Computed values

hydroxylated α-cristobalite SiO₂(101) surface with a single-silanol density of 4.9 OH/nm², etch step H(g) → H (on its neighbour O), with none of the surface's bonds parted, though O-Si is stretched to 2.3 Å (the first reaction of H• near the Si-O back bond of (*O)2(*S)SiF; S in place of one of the site's O neighbours), simulation cell with a 1.63 nm² cross-section parallel to the surface by RPBE//r²SCAN+rVV10 (remark: not checked against measurements) => adsorption energy before reaction (negative if bound) 0.05 eV, energy of the product relative to the separated reactants 0.83 eV
2×1-reconstructed Si(001) with all other surface sites terminated by H, reaction GeH3SiH3(g) → GeH3* + SiH3* (dissociative adsorption) at the two atoms of one dimer (bare Si and bare Si), calculated in a cell of 2.36 square nanometers by HSE06-D3(BJ)//r²SCAN+rVV10 (remark: not checked against measurements) => reactant adsorption energy (negative if bound) -0.70 eV, E(product) − E(separated reactants) -2.91 eV
uncovered monoclinic HfO₂ (1̄11), etch step Cl2(g) → Cl (on 1 Hf and 1 O) + Cl (on 1 Hf), with the surface's Hf-O parted (Cl2 breaking its Cl-Cl bond), simulation cell with a 1.31 nm² cross-section parallel to the surface by HSE06-D3(BJ)//r²SCAN+rVV10 (remark: not checked against measurements) => adsorption energy before reaction (negative if bound) -0.66 eV, energy of the product relative to the separated reactants -0.99 eV
hydroxylated Al₂O₃(0001) of the α phase, with 15.3 bridging OH groups per nm², reaction O-Si(OEt)3* + H2O → O-Si(OH)(OEt)2* + EtOH (co-reactant's ligand exchange; following O-H* + Si(OEt)4 → O-Si(OEt)3* + EtOH; the grafted Si is bonded to one O of the surface), calculated in a cell of 1.37 square nanometers by RPBE//r²SCAN+rVV10 (remark: not checked against measurements) => reactant adsorption energy (negative if bound) -0.16 eV, ΔE_rxn (separated reactants → separated products) -0.37 eV, ΔE_rxn from separated reactants to products still adsorbed on the surface -0.08 eV, energy change on desorption of the product molecule (adsorbed → gas) -0.29 eV
Ge(111) with a monolayer of H (one on each outermost Ge atom), etch step (*Ge)SiI3 + HF(g) → *GeH + SiI3F(g) (HF breaking the last Si-Ge back bond), computational cell spanning 1.25 nm² in the surface plane by RPBE//r²SCAN+rVV10 (remark: not checked against measurements) => reactant adsorption energy (negative if bound) -0.02 eV, ΔE (separated reactants → separated products) -1.32 eV, E(adsorbed products) − E(separated reactants) -1.16 eV, energy required to desorb the volatile reaction product -0.17 eV
β-Si₃N₄(0001) terminated with 6.0 NH₂ and 6.0 NH groups per nm², reaction N-H* + V(NMe2)4 → N-V(NMe2)3* + HNMe2 (first ligand exchange), cell cross-section 1.50 nm² parallel to the surface by RPBE//r²SCAN+rVV10 (remark: not checked against measurements) => adsorption energy before reaction (negative if bound) 0.49 eV, ΔE_rxn from the separated reactants to the separated products 0.87 eV, energy change from the separated reactants to the separated products, at the energetically preferred site found 0.72 eV, reaction energy to the adsorbed product state, referenced to the separated reactants, before desorption 2.87 eV
clean GaAs(110), reaction AsH3(g) → AsH2* + H* (dissociative adsorption; AsH2 goes to the Ga atom and H to the Sb atom) at two bonded surface atoms (bare Ga and bare Sb), 1.35 nm² cell by rev-vdW-DF2//r²SCAN+rVV10 (remark: not checked against measurements) => adsorption energy before reaction (negative if bound) -0.50 eV, E(product) − E(separated reactants) -0.01 eV, reaction energy relative to the separated reactants, product at the best site found -0.46 eV
otherwise clean GaAs(001)-β2(2×4), reaction AsH2C(CH3)3(g) + Cl* → AsHC(CH3)3* + HCl(g) (exchange with a surface group; the molecule's H atom bonds to the surface group's Cl atom, and the rest of the molecule stays on the surface) at a surface Ga atom at the trench's edge, a neighbouring As bears H, 2.55 nm² cell by rev-vdW-DF2//r²SCAN+rVV10 (remark: not checked against measurements) => adsorption energy before reaction (negative if bound) -0.93 eV, ΔE_rxn from the separated reactants to the separated products 0.27 eV, reaction energy to the adsorbed product state, referenced to the separated reactants, before desorption -0.23 eV, energy needed to release the adsorbed product into the gas phase 0.49 eV
hydrogen-covered GaN(0001̄), reaction B(C2H5)3(g) + H* → B(C2H5)2* + C2H6(g) (exchange with a surface group; the molecule's C atom bonds to the surface group's H atom, and the rest of the molecule stays on the surface) at a surface N atom, three-quarters of the surface atoms H-terminated, A = 1.05 nm² per cell by RPBE//r²SCAN+rVV10 (remark: not checked against measurements) => adsorption energy before reaction (negative if bound) 0.29 eV, ΔE_rxn from the separated reactants to the separated products -0.11 eV, reaction energy to the adsorbed product state, referenced to the separated reactants, before desorption 0.06 eV, energy needed to release the adsorbed product into the gas phase -0.18 eV
bare (101̄0) face of AlN, reaction C3H8(g) → CH(CH3)2* + H* (dissociative adsorption; CH(CH3)2 goes to the Al atom and H to the N atom) at two top atoms that face each other across a trough (bare Al and bare N), calculated in a cell of 1.23 square nanometers by r²SCAN+rVV10 (remark: not checked against measurements) => reactant adsorption energy (negative if bound) -0.61 eV, E(product) − E(separated reactants) -1.10 eV
chlorine-passivated Si₀.₅Ge₀.₅(100)-2×1 surface with a single Cl bonded to every dimer atom, etch step (*Si)SiCl3 + HCl(g) → *SiH + SiCl4(g) (HCl breaking the last Si-Si back bond; once the site has reacted with 2 HCl), Si site with initial bond lengths Si–Cl 2.04, 2.04, 2.04 Å and Si–Si 2.38 Å, 2.38 Å bond cleaved, 1.22 nm² cell by HSE06-D3(BJ)//r²SCAN+rVV10 (remark: not checked against measurements; includes the strain of a crowded layer; one random arrangement of the alloy) => reactant adsorption energy (negative if bound) -0.18 eV
bare GaSb(110), etch step *Ga + *SbH2 + HF(g) → *Ga-F + SbH3(g) (HF turning SbH2 into SbH3; once the site has reacted with 2 HF), 1.58 nm² cell by HSE06-D3(BJ)//r²SCAN+rVV10 (remark: not checked against measurements; the reference surface relaxed to a lower form) => adsorption energy before reaction (negative if bound) -0.48 eV, ΔE_rxn (separated reactants → separated products) 1.66 eV, reaction energy to the adsorbed products, referenced to the separated reactants, excluding desorption 0.45 eV